{"formula": "H3O⁺-mediated Ge–O bond hydrolysis in Ge(OH)2F–OGe(OH)3 (GeO2 cluster model) in aqueous solution", "case": "3 further explicit waters, etchant at 1 mol/L, associative path", "xc": "LC-ωPBE-D3(BJ)/SMD//B3LYP-D4", "remark": "this method missed its lab check; probably too high, as the hydronium must stay beside the bond", "ΔGRC relative to isolated reactants (T = 25 °C) [kJ mol⁻¹]": 27.7, "first transition-state free energy referenced to the reactants at infinite separation (germanium–oxygen bond formation, 25 °C) [kJ mol⁻¹]": 47.4, "relative Gibbs energy of intermediate 1 (adduct, 25 °C, separated reactants = 0) [kJ mol⁻¹]": 27.5, "Gibbs free energy of the second transition state (H transfer) relative to the separated reactants at 25 °C [kJ mol⁻¹]": 40.7, "Gibbs energy ΔG of the 2nd intermediate (addition complex) relative to the infinitely separated reactants at 25 °C [kJ mol⁻¹]": 38.8, "Gibbs free energy change for forming the third intermediate (adduct) from the isolated reactants at 25 °C [kJ mol⁻¹]": 35.3}
{"formula": "amorphous Al2O3 with 7.2 OH per nm²", "case": "reaction WOCl4 → WOCl3* + Cl* (with one of the surface's O pulled off it and onto the W in the product's settled form), 1.11 nm² cell", "xc": "ωB97M-V//r2SCAN+rVV10", "remark": "r2SCAN+rVV10 missed its lab check on barriers; a higher saddle may lie on the way; one patch of a glass that a learned potential made; other bonds change too; the slab has a lower form", "transition-state energy relative to the separated reactants [eV]": -1.25}